Calculated properties

compound; space group; system; method; remark; density of electronic states g(E) within roughly 0.2 eV on either side of the Fermi level [states/eV per atom]
hexagonal TaSi₂(0001); -; slab thickness = 6.6 Å; PBE; -; 0.815
MgIn₅(101̄0); P6̄2m; slab thickness = 20.2 Å; PBE; doubtful: the k-mesh, or the interpolation on it, may be too coarse; 0.447